formula, space group, theory, result
InGaAlSb3 (indium gallium aluminum antimonide), Cm, r²SCANh+SOC, mean atomic volume 30.8 Å³/atom
Ru-Pt-Cd compound RuPt2Cd, P4/mmm, PBEsol, ρ × λ (directional average) 9.337 10⁻¹⁶ Ω m²; in-plane ρλ product 7.048 10⁻¹⁶ Ω m²; ρλ figure of merit for c-axis transport 26.67 10⁻¹⁶ Ω m²; Poisson's ratio (Voigt–Reuss–Hill average) 0.328; polycrystalline longitudinal elastic wave velocity vl 4.559 km/s; transverse sound velocity vt of the polycrystalline aggregate 2.308 km/s
Zn3SeTeS, Cc, HSE06, computed E_gap 2.23 eV
PSeCl, P21/m, optB88-vdW, computed E_gap 0.54 eV